First-principles data

amorphous InGaZnO4, In atom (with a share of the trapped electrons; neighbours O at 2.12, 2.15 and 2.19 Å; nearest metal Zn at 2.63 Å; 3.6 Å from the defect) at interstitial H (charge -1; as a hydroxyl; nearest metals Ga at 2.2 Å, Zn at 2.4 Å, Ga at 2.4 Å, In at 2.9 Å and Ga at 3.0 Å)
functional: LAK ΔSCF on r²SCAN geometries
remark: not checked against measurements; a learned potential made the glass; metals trap two of the electrons, and in HSE06 such forms are almost never as stable as charge +1; includes a lasting rearrangement of the glass; without the cell's charged background, about 0.2 eV higher per unit of positive charge
core-level In 3d binding-energy shift (relative to its element's mean in the defect-free film): -0.43 eV